Calculated properties

Compound  Case  Functional  Remark  Result
the aqueous cleavage of the Si-Si bond of SiH2(OH)-SiH2CH3 (a cluster model of carbon-doped silicon) by F⁻  3 further explicit waters, etchant at 1 mol/L, associative path  ωB97M-V/SMD//B3LYP-D4  this method missed its lab check; the change with temperature is unreliable  activation free energy at 80 °C (largest rise from the reactants or any earlier minimum) 92.1 kJ mol⁻¹; log₁₀(k_TST/s⁻¹) per bond (80 °C, [etchant] = 1 M) -0.8
the aqueous cleavage of the Si-Ge bond of Si(OSiH3)3-GeH3 (a cluster model of SiGe under its native oxide) by water  3 further explicit waters, in pure water, associative path  ωB97M-V/SMD//B3LYP-D4  this method missed its lab check; the change with temperature is unreliable; ωB97M-V's barriers for Ge and SiGe are far above those from measured etch rates  activation free energy at 80 °C (largest rise from the reactants or any earlier minimum) 101.8 kJ mol⁻¹; log10 k (Eyring, per bond, k in s⁻¹, 80 °C, pure water) -2.2; activation free energy at 160 °C (largest rise from the reactants or any earlier minimum) 115.5 kJ mol⁻¹; log10 k (Eyring, per bond, k in s⁻¹, 160 °C, pure water) -1.0
aqueous reaction of water with the GaAs model cluster Ga(OH)2(H2O)-AsH2 that breaks the Ga–As bond  1 further explicit water, in pure water, hydrolysis  ωB97M-V/SMD//B3LYP-D4  this method missed its lab check; the change with temperature is unreliable; the metal has fewer neighbors than in many solids, so may react far more easily than its film; the metal may hold too few waters; ωB97M-V's barriers on metals are below measured ones  activation free energy at 80 °C (largest rise from the reactants or any earlier minimum) 92.0 kJ mol⁻¹; log10 k (Eyring, per bond, k in s⁻¹, 80 °C, pure water) -0.7; activation free energy at 160 °C (largest rise from the reactants or any earlier minimum) 104.5 kJ mol⁻¹; log10 k (Eyring, per bond, k in s⁻¹, 160 °C, pure water) 0.4
the aqueous cleavage of the Si-Si bond of SiH2(SiH3)-SiH3 (a cluster model of silicon) by HO2⁻ (keeping its O-O bond)  3 further explicit waters, etchant at 1 mol/L, associative path  ωB97M-V/SMD//B3LYP-D4  this method missed its lab check; the change with temperature is unreliable; rough, as its top isn't a saddle  activation free energy at 80 °C (largest rise from the reactants or any earlier minimum) 71.2 kJ mol⁻¹; log₁₀(k_TST/s⁻¹) per bond (80 °C, [etchant] = 1 M) 2.3
aqueous cleavage of the Si-H bond of Si(OH)-H on an edge of a ten-atom cage cut from silicon and capped with H, as on a (100) face (a cluster model of silicon) by HF2⁻  associative pathway, 3 additional explicit waters, etchant concentration 1 mol/L  ωB97M-V/SMD//B3LYP-D4  this method missed its lab check; the change with temperature is unreliable  activation free energy at 80 °C (largest rise from the reactants or any earlier minimum) 85.5 kJ mol⁻¹; log₁₀(k_TST/s⁻¹) per bond (80 °C, [etchant] = 1 M) 0.2
hydrolytic cleavage by liquid water of the Si–O bond in Si(NH2)(OH)2-OSiH3 (a molecular model of SiO_xN_y)  microsolvated by 3 additional waters, in pure water, associative channel  ωB97M-V/SMD//B3LYP-D4  this method missed its lab check; the change with temperature is unreliable; probably overstates the barrier, as another protonated group would leave first  activation free energy at 80 °C (largest rise from the reactants or any earlier minimum) 70.9 kJ mol⁻¹; log10 k (Eyring, per bond, k in s⁻¹, 80 °C, pure water) 2.4; activation free energy at 160 °C (largest rise from the reactants or any earlier minimum) 83.9 kJ mol⁻¹; log10 k (Eyring, per bond, k in s⁻¹, 160 °C, pure water) 2.8
F⁻-induced Si–Si bond scission in the silicon model cluster Si(SiH3)3–SiH3 in water  3 additional explicit water molecules, 1 M etchant, direct pathway without adduct formation  ωB97M-V/SMD//B3LYP-D4  this method missed its lab check; the change with temperature is unreliable  activation free energy at 80 °C (largest rise from the reactants or any earlier minimum) 138.4 kJ mol⁻¹; log₁₀(k_TST/s⁻¹) per bond (80 °C, [etchant] = 1 M) -7.6
aqueous cleavage of the Si-O bond of Si(OH)3-OCH3 (a cluster model of deposited SiO2) by F⁻  associative pathway, 3 additional explicit waters, etchant concentration 1 mol/L  ωB97M-V/SMD//B3LYP-D4  this method missed its lab check; the change with temperature is unreliable  activation free energy at 80 °C (largest rise from the reactants or any earlier minimum) 84.1 kJ mol⁻¹; log₁₀(k_TST/s⁻¹) per bond (80 °C, [etchant] = 1 M) 0.4
the aqueous cleavage of the Si-Si bond of Si(SiH3)F2-SiH3 (a cluster model of silicon) by HF  6 further explicit waters, etchant at 1 mol/L, associative path  ωB97M-V/SMD//B3LYP-D4  this method missed its lab check; the change with temperature is unreliable; B3LYP-D4 and ωB97M-V disagree, so the saddle may be misplaced  activation free energy at 80 °C (largest rise from the reactants or any earlier minimum) 84.1 kJ mol⁻¹; log₁₀(k_TST/s⁻¹) per bond (80 °C, [etchant] = 1 M) 0.4